DFT results

Compound; Symmetry; System; Method; Result; expt.
Sc6Ge; C2/m; -; DFT (r2SCAN); net magnetic moment μ 0.12 Bohr magnetons per atom; -
TiO2-OI; -; -; DFT (r2SCAN); "mass density 4.61 g/cc; formation energy ΔEcp relative to the most competing phases 56 meV atom⁻¹; cohesive energy (E_coh) 6.73 eV/atom"; "density 4.133 g/cm³ (brookite, theoretical (X-ray) density); TiO2 (phase not stated): cohesive energy 1913 kJ/mol (standard enthalpy of atomisation at 298 K)"
Pd2S; P21212; -; r2SCAN+rVV10; formation energy per atom -0.30 eV/atom; -
TiVO4; P21; bands: r2scan, kelvin: 600; r2SCAN+DMFT on the frontier bands at 600 K; single-axis instantaneous local moment (frontier-band DMFT) 1 Bohr magnetons; -
K9Co7O16; P2; -; r2SCAN+U; formation energy ΔEcp relative to the most competing phases 58 meV atom⁻¹; -
LaBiRuO5; Pbcn; -; r2SCAN+rVV10; formation energy per atom -2.07 eV/atom; -
LiAlO2; I-42d; -; the relaxation of a second structure type (r2SCAN+rVV10); "ΔEg (DFT) for the transition to the α-NaFeO2-type phase 1.60 eV; relative volume change on going to the α-NaFeO2-type phase -20.5 %"; -
η-TiNi3; P63/mmc; -; DFT (r2SCAN); formation energy per atom -0.47 eV/atom; formation enthalpy -140 kJ/mol, or -0.363 eV/atom (D024)
In2SbSe5; C2/m; -; r2SCAN+rVV10; net magnetic moment μ 0.00 Bohr magnetons per atom; -
K8SrCaW4ReO20(AsO4); P1; -; DFT (r2SCAN); bulk elastic modulus 27 GPa; -
B8O3S6; P321; (0001) surface plane; r2SCAN+rVV10; γ_surf 0.11 J/m2; -
La2BN3; P21; -; DFT (r2SCAN); formation energy per atom -1.49 eV/atom; -